Computed values

PBE gives trigonal Ti$_3$CN$_2$ [P$\bar{3}$m1] (remark: without LO-TO splitting) a highest-frequency Γ mode without LO–TO splitting of 642 cm^-1.
MACE-MPA-0 (machine-learned potential) gives CrMnB8 [C2/m] (remark: without LO-TO splitting) a highest-frequency Γ mode without LO–TO splitting of 859 cm^-1.
PET-OMAD-S (machine-learned potential) gives rhombohedral ordered Sn$_{0.5}$Ge$_{0.25}$Si$_{0.25}$ [R3m] (remark: without LO-TO splitting) a highest-frequency Γ mode without LO–TO splitting of 330 cm^-1.
PET-OMAD-S (machine-learned potential) predicts that monoclinic Bi$_3$SbSe$_3$Te$_3$ [Cm] (remark: without LO-TO splitting) has a highest-frequency Γ mode without LO–TO splitting of 167 cm^-1.
PBE gives tetragonal Nb$_2$WMo$_2$ [I4/mmm] (remark: without LO-TO splitting) a highest-frequency Γ mode without LO–TO splitting of 261 cm^-1.
EAM (force field) gives monoclinic CoPd$_3$Ni$_2$ [C2/m] (remark: without LO-TO splitting) a highest-frequency Γ mode without LO–TO splitting of 259 cm^-1.
PBE gives rhombohedral GaAlNP [R3m] (remark: without LO-TO splitting) a highest-frequency Γ mode without LO–TO splitting of 651 cm^-1.
PET-OMAD-S+D3(BJ) (machine-learned potential) predicts that monoclinic ordered In$_{0.25}$Ga$_{0.75}$Se [P2$_1$/m] (remark: without LO-TO splitting) has a highest-frequency Γ mode without LO–TO splitting of 295 cm^-1.
PBEsol predicts that tetragonal In$_3$PAs$_2$ [I$\bar{4}$m2] (remark: without LO-TO splitting) has a highest-frequency Γ mode without LO–TO splitting of 296 cm^-1.
PET-OMat-S (machine-learned potential) gives monoclinic Ta$_2$NbAl$_9$ [C2/m] (remark: without LO-TO splitting) a highest-frequency Γ mode without LO–TO splitting of 382 cm^-1.
PBEsol+D3 predicts that rhombohedral SnZnSe$_2$ [R3m] (remark: without LO-TO splitting) has a highest-frequency Γ mode without LO–TO splitting of 252 cm^-1.
PBE predicts that orthorhombic ordered PtGe$_{0.5}$Si$_{0.5}$ [Pmc2$_1$] (remark: without LO-TO splitting) has a highest-frequency Γ mode without LO–TO splitting of 371 cm^-1.
MACE-MPA-0 (machine-learned potential) predicts that rhombohedral NiCu$_2$Al$_4$ [R3m] (remark: without LO-TO splitting) has a highest-frequency Γ mode without LO–TO splitting of 324 cm^-1.
PBE predicts that hexagonal TiSiC$_2$ [P6$_3$mc] (remark: without LO-TO splitting) has a highest-frequency Γ mode without LO–TO splitting of 782 cm^-1.
PBE predicts that rhombohedral Hf$_5$C$_2$N$_3$ [R$\bar{3}$m] (remark: without LO-TO splitting) has a highest-frequency Γ mode without LO–TO splitting of 622 cm^-1.
MEAM (force field) predicts that monoclinic MnFe$_2$Ni$_3$ [P2/m] (remark: without LO-TO splitting) has a highest-frequency Γ mode without LO–TO splitting of 274 cm^-1.
PBE gives orthorhombic WRuO$_4$ [Cmmm] (remark: without LO-TO splitting) a highest-frequency Γ mode without LO–TO splitting of 738 cm^-1.
PET-MAD-S 1.6 (machine-learned potential) predicts that monoclinic Pt$_6$STe$_5$ [Cm] (remark: without LO-TO splitting) has a highest-frequency Γ mode without LO–TO splitting of 289 cm^-1.
PET-MAD-S 1.6 (machine-learned potential) gives tetragonal ordered Sc$_{0.5}$In$_{0.5}$N [P4/mmm] (remark: without LO-TO splitting) a highest-frequency Γ mode without LO–TO splitting of 517 cm^-1.
PET-OMat-S (machine-learned potential) gives rhombohedral ordered GeTe$_{0.5}$Se$_{0.5}$ [R3m] (remark: without LO-TO splitting) a highest-frequency Γ mode without LO–TO splitting of 206 cm^-1.
PBEsol predicts that MgCoF4 [Cmmm] (remark: without LO-TO splitting) has a highest-frequency Γ mode without LO–TO splitting of 508 cm^-1.
EAM (force field) gives Fe2CoPd [P4/mmm] (remark: without LO-TO splitting) a highest-frequency Γ mode without LO–TO splitting of 283 cm^-1.
MACE-MPA-0 (machine-learned potential) predicts that ZrTiSi2 [Pmn21] (remark: without LO-TO splitting) has a highest-frequency Γ mode without LO–TO splitting of 367 cm^-1.
rigid-ion Morse (force field) predicts that tetragonal ordered Mg$_{0.8}$Zn$_{0.2}$O [I4/mmm] (remark: without LO-TO splitting) has a highest-frequency Γ mode without LO–TO splitting of 683 cm^-1.